{"compound": "OH-terminated anatase TiO2(001) with 4.7 terminal OH groups per nm²", "system": "reaction O-Ti(NEtMe)3* + H2O → O-Ti(NEtMe)2(OH)* + HNEtMe (co-reactant's ligand exchange; following O-H* + Ti(NEtMe)4 → O-Ti(NEtMe)3* + HNEtMe; the grafted Ti is bonded to one O of the surface), surface supercell of 1.28 nm²", "method": "r²SCAN+rVV10", "remark": "the saddle covers only a later part of the step; the starting surface has a lower form", "R(Ti-O) in the transition-state geometry, new bond [Å]": 2.06, "R(H-O) in the transition-state geometry, new bond [Å]": 1.23, "R(H-N) in the transition-state geometry, new bond [Å]": 1.02, "transition-state interatomic distance of the O–H bond broken in the reaction, smaller of two values [Å]": 1.17, "TS bond length of the longer of the two O–H bonds that are cleaved [Å]": 3.15, "TS bond length of the Ti–N bond that is cleaved [Å]": 2.27}